Computed values

According to LAK on r2SCAN geometries, an O atom (neighbours Ga at 1.85 Å (which has 3 O), Ga at 1.88 Å (4 O), In at 2.16 Å (5 O); 3.07 Å from the defect) at an O vacancy (charge +1; the missing O was bonded to 1 In and 2 Ga; nearest metals Ga at 1.9 Å, In at 2.2 Å, Ga at 2.6 Å, Zn at 3.2 Å and Zn at 3.3 Å) in InGaZnO4 (amorphous, low density, 4.75 g/cm³) (remark: not checked against measurements; a learned potential made the glass; this form is never the stable one in HSE06) has an isotropic ¹⁷O hyperfine coupling of -63.3 MHz, a principal ¹⁷O hyperfine value (smallest in size) of -54.7 MHz, a principal ¹⁷O hyperfine value (middle in size) of -54.9 MHz and a principal ¹⁷O hyperfine value (largest in size) of -80.3 MHz.